Computed values

Q: What does PET-OMat-S (machine-learned potential) give for ordered Sr0.25Ca0.75Ag (P3m1, no. 156) (remark: without LO-TO splitting)?
A: The highest optical phonon frequency at Γ is 176 cm⁻¹.

Task: estimate the MACE-MPA-0 (machine-learned potential) result for Ag3AsO3 (R3c, no. 161).
Answer: K_0 51 GPa

Q: What does PET-MAD-S 1.6 (machine-learned potential) give for Hg2Pb3SSe4 (R3m, no. 160)?
A: The formation energy from the elements is -0.4 eV atom⁻¹.

Task: estimate the PBEsol result for F6NbSr (Fm-3m, no. 225) (-2.4% uniaxial strain along [110]).
Answer: optical reflectivity at a wavelength of 589 nm 3.035 %, optical constant n at 589 nm 1.422, k (589 nm) 0.003, optical constant n at 193 nm 2.068 and k (193 nm) 0.046